With PBEsol, we obtain for an antimony dopant on a zinc site (Sb_Zn) (next to 2 S and 2 Se) in Zn3Cd2S2Se3 (space group No. 44) (1 in 9) (remark: doubtful: the moment doesn't fit the electron count, so bands are partly filled on this k-mesh) a total magnetization of the cell of 0.668 μB and a maximum local spin moment of 0.183 μB.